r2SCAN ΔSCF predicts that a cadmium interstitial (Cd_i) in Si (charge +2, atom: Cd with 10 Si at 2.53 to 2.82 Å, part of the defect) (remark: such values missed their lab check, which had only other elements; one k-point can split like atoms by about 0.3 eV; less sure, as charge may have moved towards the hole) has a core-level Cd 3d binding-energy shift (relative to Cd on Si's site at charge -2) of 3.27 eV and a final-state (screening) part of the Cd 3d shift (relative to Cd on Si's site at charge -2) of 0.19 eV.